{"compound": "Zn3In2Te2", "space_group": "R-3m", "method": "SevenNet-0 (machine-learned potential)", "remark": "doubtful: it relaxed to a cell whose proportions differ from the given one's by over 8%", "polycrystalline shear modulus in the Voigt-Reuss-Hill approximation [GPa]": 4.19, "Young's modulus (Voigt–Reuss–Hill average) [GPa]": 11.97, "stiffness matrix element C11 [GPa]": 34.28, "stiffness matrix element C12 [GPa]": 29.99, "stiffness matrix element C13 [GPa]": 20.08, "stiffness matrix element C33 [GPa]": 39.16}
{"compound": "NaNbO2", "space_group": "R3m", "method": "PBEsol", "calculated bandgap energy [eV]": 1.40}
{"compound": "CoPdAg2In", "space_group": "P3m1", "system": "under biaxial strain of +2.4% in the (0001) plane", "method": "LDA", "net magnetic moment μ [μ_B/atom]": 0.35}
{"compound": "Ca2Au", "space_group": "Cmce", "system": "+1% uniaxial strain along [100]", "method": "HISS", "DOS near EF (about ±0.2 eV) [states/eV per atom]": 0.580}
{"compound": "Cs4Au2PAs", "space_group": "Amm2", "method": "PET-MAD-S 1.6 (machine-learned potential)", "Debye temperature from elastic constants [K]": 106.8}
{"compound": "ditin trioxide (Sn2O3)", "space_group": "C2/m", "method": "r²SCAN+rVV10", "calculated bandgap energy [eV]": 1.50}
{"compound": "YIrH6", "space_group": "R-3m", "method": "r²SCAN", "reciprocal of the direction-averaged inverse hole effective mass [m_0]": 0.312}
{"compound": "MgSn3S2Se2", "space_group": "R3m", "method": "PBEsol", "atomic volume [A^3/atom]": 23.7}